DFT results

At the HSE06+SOC level, 2H-YCuO2 (space group P63/mmc) shows a computed widest DOS gap near the Fermi level E<sub>F</sub> of 3.955 eV and a computed energy gap between occupied and unoccupied states of 3.955 eV. In experiments on YCuO2 (phase not stated), the optical gap is 3.5 eV.
According to vdW-DF-cx, a neutral La antisite on the Ag site in LaAgIn<sub>5</sub> (space group P4/mmm) (28-site supercell) has a DOS within ~0.4 eV of E<sub>F</sub> of 0.511 states/eV per atom.
At the PBEsol level, the (11-20) surface plane of CeAgGe (space group P6<sub>3</sub>mc) (thickness t = 4.5 Å) shows a net magnetic moment μ of 0.3 μB/atom.
At the r2SCAN level, a neutral In vacancy in IrCuIn4 (space group Fmmm) (24-atom cell) shows a DOS within ~0.4 eV of E<sub>F</sub> of 0.423 states/eV per atom.
At the HSE06 level, a S substitutional on O (next to 4 La) in La<sub>2</sub>Mo<sub>2</sub>O<sub>7</sub> (space group I4<sub>1</sub>/amd) (substitution level 1/28) (remark: doubtful: the cells may differ in a second way, such as a distortion that only some of them made, so their differences needn't come from the stated change) shows a DOS within ~0.4 eV of E<sub>F</sub> of 0.125 states/eV per atom and a maximum site-projected spin moment of 1.398 μB.
At the PET-OMat-S (machine-learned potential) level, the (001) surface of Co8Al (space group I4/mmm) (3.5 Å film) shows a surface energy σ of 2.4 J m-2.
According to HSE06, the (110) surface plane of Rb<sub>2</sub>TaF<sub>2</sub>Br<sub>4</sub> (space group C2/m) (thickness t = 17.8 Å) has a computed band gap of 0.0 eV.
At the PBEsol level, the (010) surface plane of Fe<sub>2</sub>Pt<sub>3</sub>Al (space group Cmmm) (thickness t = 5.8 Å) shows an average nearest-neighbor distance of 2.584 Å, a film thickness t from the outermost nuclear positions of 4.114 Å and a shortest nearest-neighbor distance of 2.570 Å.
According to HSEsol, TiHf2C2N (space group P3m1) has a DOS within ~0.4 eV of E<sub>F</sub> of 0.153 states/eV per atom.
At the LDA level, a (110)-cut slab of Sr<sub>2</sub>MgAu (~8 Å thick, indexed on the ordered crystal's axes, outermost Au replaced by Cu) (remark: doubtful) shows a DOS within ~0.2 eV of E<sub>F</sub> of 0.875 states/eV per atom.
At the r2SCAN+D3(BJ) level, a neutral vacant Sb site (site 1 of 2) in B<sub>7</sub>P<sub>4</sub>AsSb<sub>2</sub> (space group Cm) (supercell size: 28 atoms, reference: pure elements) (remark: doubtful: it includes the strain energy of another functional's geometry) shows a ΔE<sub>f</sub> of 4.1 eV.
According to r2SCAN, a P substitutional on Se (3-fold site) in LaCuSe<sub>2</sub> (space group P2<sub>1</sub>/c) (substitution level 1/16) has a lattice parameter a of 6.848 Å, a b-axis lattice constant of 7.592 Å, a c of 7.226 Å, an average distance from the dopant site to its 3 nearest neighbors of 2.301 Å and a relative change in mean atomic volume of -0.403 %.
According to MGGAC, Co<sub>6</sub>BSiGe (space group P-6) has a net magnetic moment μ of 0.8 μB/atom.
According to PBEsol, the (11-20) surface plane of ordered In<sub>0.2</sub>Al<sub>0.8</sub>P<sub>0.6</sub>Sb<sub>0.4</sub> (space group R3m) (thickness t = 4.1 Å) has a surface energy σ of 0.6 J m-2.
At the r2SCAN level, a neutral vacant Hf site (site 1 of 2) in Hf<sub>4</sub>Nb<sub>2</sub>C<sub>3</sub>N<sub>3</sub> (space group P2/m) (supercell size: 24 atoms, reference: pure elements) shows a ΔE<sub>f</sub> of 4.9 eV.
At the r2SCAN level, a neutral vacant Nb site (site 3 of 3) in Nb<sub>3</sub>Mo<sub>3</sub>CN<sub>5</sub> (space group P3m1) (supercell size: 48 atoms, reference: pure elements) shows a ΔE<sub>f</sub> of 1.3 eV.
At the PBEsol level, the (001) surface plane of ε1-copper germanide (thickness t = 13.5 Å) shows a vacuum work function of 4.6 eV. Measurements on Cu3Ge (Pmmn) find a work function of 4.47 eV (epitaxial film on sapphire, average value, Kelvin probe force microscopy).
At the PBEsol level, Ag substituting for Ru (site 1 of 2) in Ru3Rh2CoAl6 (space group C2/m) (1 in 6) shows a DOS within ~0.4 eV of E<sub>F</sub> of 0.268 states/eV per atom.
According to OFR2, a Tl substitutional on In in FePd<sub>6</sub>In (space group P4/mmm) (substitution level 1/4) (remark: doubtful: it includes the strain energy of another functional's geometry) has a substitution energy E<sub>sub</sub> of 1.0 eV.
At the LDA level, a neutral vacant Ga site in VCuGa<sub>2</sub> (space group P4/mmm) (supercell size: 32 atoms, reference: pure elements) (remark: doubtful: it includes the strain energy of another functional's geometry) shows a ΔE<sub>f</sub> of 1.9 eV.
According to r2SCAN, Bi substituting for Si in HfWSi (space group Pnma) (1 in 8) has a substitution energy E<sub>sub</sub> of 3.9 eV.
At the HSE06+D3(BJ) level, BiSb<sub>11</sub>Te<sub>12</sub> (space group Pm) (close dopant pair) (remark: doubtful: it includes the strain energy of another functional's geometry) shows a pair interaction energy E<sub>int</sub> (negative values indicate attraction) of -0.004 eV.
At the r2SCAN level, Ag2Al2S2TeSe (space group P1) shows an electron effective mass m* of 0.20 m_e.
At the PBEsol level, a neutral vacant Si site in stishovite (silica) (24-site supercell, μ_O at the O-rich limit) shows a ΔE<sub>f</sub> of 5.7 eV.